At the r2SCAN level, an interstitially incorporated O2 molecule in amorphous InGaZnO4 prepared by melt quenching at 3 K/ps (q = 0, O2 (triplet), no M–O bonds (M = metal)) (remark: a learned potential made the glass) shows a d(O–O) of 1.205 Å, an ω_max of the defect (harmonic, host fixed) of 1580 cm^-1 and a mean QTAIM charge of those O atoms of -0.05 e.